| compound | symmetry | functional | d_min(Rh–any atom) [Å] |
|---|---|---|---|
| CoRhAs2 | P2_1/m | r2SCAN | 2.434 |